First-principles data

| Crystal | Space group | Case | Functional | Modulus of rigidity (Hill average) [GPa] | Hill-averaged Young's modulus [GPa] | Isotropic Poisson ratio (VRH) | Longitudinal sound speed in the polycrystalline material [km/s] | Isotropic aggregate V_S [km/s] | Θ_D (elastic) [K] |
|---|---|---|---|---|---|---|---|---|---|
| Hf-Cu-Pd compound Hf2CuPd | P2_1/m | 2 + 2 superlattice | PET-OMAD-S (machine-learned potential) | 59.32 | 155.1 | 0.307 | 4.080 | 2.151 | 278.1 |